Calculated properties

titanium nitride (001) deposited on scheelite-structured calcium tungstate (001) | r²SCAN+rVV10 | interface spacing: 2.09 Å
rhodium(001) deposited on zircon-structured yttrium orthovanadate (100) | r²SCAN+rVV10 | interface spacing: 1.57 Å
copper(001) deposited on TiO2-terminated cubic perovskite-structured barium titanate (001) | r²SCAN+rVV10 | interface spacing: 2.02 Å
W(110) on BeO(10−10) (wurtzite structure) | r²SCAN+rVV10 | interface spacing: 2.26 Å
ruthenium(0001) deposited on SnO2-terminated cubic perovskite-structured barium stannate (001) | r²SCAN+rVV10 | interface spacing: 2.20 Å
yttrium(0001) deposited on β-YF3-structured yttrium fluoride (001) | r²SCAN+rVV10 | interface spacing: 1.98 Å
hafnium(0001) deposited on fluorite-structured calcium fluoride (110) | r²SCAN+rVV10 | interface spacing: 2.32 Å
tungsten(110) deposited on zirconia(001) (baddeleyite type) | r²SCAN+rVV10 | interface spacing: 1.42 Å
palladium(111) deposited on hafnium oxide (210) (polar orthorhombic hafnia type) | r²SCAN+rVV10 | interface spacing: 1.91 Å
Nb(110) on ZrO2(210) (polar orthorhombic hafnia structure) | r²SCAN+rVV10 | interface spacing: 1.40 Å
copper(001) deposited on orthorhombic perovskite-structured lanthanum indate (001) | r²SCAN+rVV10 | interface spacing: 1.59 Å
rhenium(0001) deposited on spinel-structured magnesium gallate (001) | r²SCAN+rVV10 | interface spacing: 2.31 Å
iridium(111) deposited on orthorhombic perovskite-structured calcium titanate (100) | r²SCAN+rVV10 | interface spacing: 2.05 Å
rhodium(001) deposited on fluorite-structured thorium dioxide (110) | r²SCAN+rVV10 | interface spacing: 2.20 Å
molybdenum(110) deposited on scheelite-structured calcium molybdate (001) | r²SCAN+rVV10 | interface spacing: 1.78 Å
iridium(001) deposited on B-type pentoxide-structured niobium pentoxide (110) | r²SCAN+rVV10 | interface spacing: 2.03 Å
Ni(111) on BeO(10−10) (wurtzite structure) | r²SCAN+rVV10 | interface spacing: 2.14 Å
titanium nitride (001) deposited on X1 oxyorthosilicate-structured lanthanum oxyorthosilicate (100) | r²SCAN+rVV10 | interface spacing: 2.15 Å
nickel(001) deposited on titanium dioxide (101) (rutile type) | r²SCAN+rVV10 | interface spacing: 1.55 Å
Ni(001) on InTaO4(010) (wolframite structure) | r²SCAN+rVV10 | interface spacing: 1.97 Å
Zn(0001) on TiO2(101) (rutile structure) | r²SCAN+rVV10 | interface spacing: 2.37 Å
rhodium(001) deposited on wurtzite-structured beryllium oxide (10−10) | r²SCAN+rVV10 | interface spacing: 2.23 Å
antimony(0001) deposited on zirconia(100) (polar orthorhombic hafnia type) | r²SCAN+rVV10 | interface spacing: 2.44 Å
platinum(001) deposited on rutile-structured tin dioxide (100) | r²SCAN+rVV10 | interface spacing: 1.45 Å